| Crystal | Symmetry | System | Functional | Remark | Result |
|---|---|---|---|---|---|
| monoclinic ordered W0.5Mo0.5Si0.5Ge1.5 | #8 | - | vdW-DF3-opt2 | - | density of states N(E) averaged over approximately E_F ± 0.2 eV 0.209 states/eV per atom |
| Gadox (Gd2O2S) | - | (11-20) slab, slab thickness = 7.6 Å | r²SCAN | - | E_vac − E_VBM 4.6 eV |
| tetragonal ScNi2Zn | #123 | - | GGA-PBEsol | - | density of states N(E) averaged over approximately E_F ± 0.4 eV 0.441 states/eV per atom |
| Nb13W3 | Amm2 | neutral W vacancy (next to 7 Nb and 1 W), 32-atom cell, Nb-rich | HSE | doubtful: it includes the strain energy of another functional's geometry | formation energy 2.9 eV |
| tetragonal Mn2Fe5Co | #139 | Ru_{Co}, substitution level 1/4 | r²SCAN | - | a-axis lattice constant 5.839 Å; c lattice constant 5.854 Å; ⟨d_NN⟩ (dopant site, 8-fold coordination) 2.598 Å; change in cell volume per atom 1.510 % |
| IrPS3Se | C2/m | - | rVV10 | - | heat of formation -0.3 eV per atom |
| Ca3Cu2O4Br2 | I4/mmm | sheet, 2 layers | r2SCAN+D3(BJ) | - | mean NN distance 2.260 Å; thickness between the outermost atoms 20.77 Å; average interlayer spacing 11.70 Å |
| orthorhombic Ta3Ir5 | #55 | - | r²SCAN | - | ρ_calc 20.20 g cm⁻³; mean NN distance 2.704 Å; a-axis lattice constant 5.591 Å; unit cell dimension b 11.17 Å; c lattice constant 3.959 Å; avg. distance from Ta to its 12 NNs 2.810 Å |